First-principles data

formula, space group, system, lab value, method, result
Bi4Ti3O12, I4/mmm, -, -, MS1, theoretical smallest direct gap 2.682 eV
palmierite-type strontium orthovanadate, -, +1% (10-10) biaxial strain, -, r²SCAN, "energy relative to the unstrained cell 1.357 meV/atom; mean in-plane stress, positive in tension 1.699 GPa"
CdNi2Al, P4/mmm, -, -, GGA-PBEsol, volume 13.1 Å³/atom
Zr6PdSn, P3, -, -, GGA-PBEsol, density of states within about 0.4 eV of the Fermi level 0.946 states/eV per atom
Ga3Al5N7P, #156, -, -, vdW-DF2, volume 12.6 Å³/atom
NiPbBr6, #148, -, -, optB88-vdW, energy of formation -0.77 eV/atom
MnAu2, #12, -, "MnAu2 (tetragonal, I4/mmm): saturation moment per atom 1.16 μB (in a saturating field, field-induced ferromagnetic state, extrapolated to infinite field and 0 K, magnetization)", r²SCAN, net moment 0.00 μB/atom
carbon ditelluride (CTe2), #64, P = 4 GPa, -, r²SCAN+D3(BJ), lattice constant a 5.967 Å; lattice constant b 5.807 Å; lattice constant c 8.731 Å; density 5.867 g/cm³; mean distance to the nearest neighbour 1.918 Å; mean distance from the Te site to its first shell of neighbours 1.918 Å
K4CdAsP, R3m, -, -, LDA, mean electron mass 0.25 m_e
NOClF4, #108, P = 1 GPa, -, r²SCAN+D3(BJ), volume 13.1 Å³/atom
TiNbO4, #119, +6.75% [100]/[001] shear strain, -, SCAN, net moment 0.13 μB/atom
BaCdNH, #186, -, -, LDA, volume 17.7 Å³/atom
LuCu6N8, #225, lattice fixed to that of LuCu6O8, -, HSE, density of states within about 0.4 eV of the Fermi level 0.167 states/eV per atom; spin polarisation near the Fermi level -80.40 %; largest spin moment on one atom 0.477 μB
MgSn5Se6, C2/m, -, -, GGA-PBEsol, theoretical smallest direct gap 0.306 eV
B2 FeRh, Pm-3m, -, -, PBEsol+DMFT, largest lasting moment of a d shell in the paramagnet 2.770 μB; largest instantaneous moment of a d shell 2.946 μB
BaMnAl6, #123, -, -, MACE-MPA-0 (machine-learned potential), bulk modulus 65 GPa